•Si≡Si_3 centre near the interface of Si(001)/SiO2/HfO2, 0.6 Å into the Si from interface 4, the lower (001) face of Si against SiO2, total charge 0, reaction: Si• + H2 → Si-H + H by r2SCAN + transition-state theory with a kT/h prefactor (remark: one path at one site in one model; the released atom ends up bonded, not free; an end point may not be fully relaxed; more than one step, with one saddle converged; the same calculation in HSE06 missed its lab check) -> lg(k_f/s⁻¹), ZPE-corrected, at 125 °C 2.2, lg(k_f/s⁻¹), ZPE-corrected, at 400 °C 6.8
near-interface dangling-bond defect on a Si atom bonded to three C atoms, in SiO2 on the polar (0001)/(000-1) surfaces of 4H-SiC, 0.8 Å into the 4H-SiC from interface 1, the Si face, (0001), of 4H-SiC against SiO2, total charge 0, reaction: Si• + H2O → Si-OH + H by LC-ωPBE + transition-state theory with a kT/h prefactor (remark: one path at one site in one model; the released atom ends up bonded, not free; not checked against measurements) -> lg(k_f/s⁻¹), ZPE-corrected, at 125 °C -3.6, lg(k_f/s⁻¹), ZPE-corrected, at 400 °C 3.4, log10(k_reverse [s⁻¹]) at 125 °C, incl. ZPE -24.7, log10(k_reverse [s⁻¹]) at 400 °C, incl. ZPE -9.1
Si dangling bond with three Si back-bonds near the SiO2/Si0.75Ge0.25(001) interface, the Si0.75Ge0.25 strained to Si, 0.8 Å into the Si0.75Ge0.25 from interface 2, total charge 0, reaction: Si-H + HF → Si-F + H2 by r2SCAN + transition-state theory with a kT/h prefactor (remark: one path at one site in one model; not checked against measurements) -> lg(k_f/s⁻¹), ZPE-corrected, at 125 °C -3.5, lg(k_f/s⁻¹), ZPE-corrected, at 400 °C 3.4, log10(k_reverse [s⁻¹]) at 125 °C, incl. ZPE -9.1, log10(k_reverse [s⁻¹]) at 400 °C, incl. ZPE 0.1
an O vacancy near the interface of amorphous HfO2 on amorphous SiO2, 0.8 Å into the amorphous SiO2 from interface 1, total charge 0, reaction: the O vacancy + H2 → 2 H on its cations by r2SCAN+rVV10 + transition-state theory with a kT/h prefactor (remark: one path at one site in one model; the bonds that change differ from those named; may include a change elsewhere in the stack; not checked against measurements) -> lg(k_f/s⁻¹), ZPE-corrected, at 125 °C -22.0, lg(k_f/s⁻¹), ZPE-corrected, at 400 °C -7.5, log10(k_reverse [s⁻¹]) at 125 °C, incl. ZPE -9.7, log10(k_reverse [s⁻¹]) at 400 °C, incl. ZPE -0.3
O dangling bond (backed by one Ge) near the interface of GeO2 on Ge(001), 5.0 Å into the amorphous GeO2 from interface 2, total charge 0, reaction: O-H + H′2 → O-H′ + HH′ by r2SCAN+rVV10 + transition-state theory with a kT/h prefactor (remark: one path at one site in one model; not checked against measurements) -> lg(k_f/s⁻¹), ZPE-corrected, at 125 °C -21.9, lg(k_f/s⁻¹), ZPE-corrected, at 400 °C -7.4, log10(k_reverse [s⁻¹]) at 125 °C, incl. ZPE -21.8, log10(k_reverse [s⁻¹]) at 400 °C, incl. ZPE -7.4
near-interfacial V_O in Si0.75Ge0.25(001)/SiO2/HfO2 (Si0.75Ge0.25 pseudomorphic to Si), 0.3 Å into the Si0.75Ge0.25 from interface 1, the upper (001) face of Si0.75Ge0.25 against SiO2, total charge 0, reaction: Si-Si + HF → Si-F + H-Si by r2SCAN + transition-state theory with a kT/h prefactor (remark: one path at one site in one model; not checked against measurements) -> lg(k_f/s⁻¹), ZPE-corrected, at 125 °C 0.3, lg(k_f/s⁻¹), ZPE-corrected, at 400 °C 5.7, log10(k_reverse [s⁻¹]) at 125 °C, incl. ZPE -7.6, log10(k_reverse [s⁻¹]) at 400 °C, incl. ZPE 1.0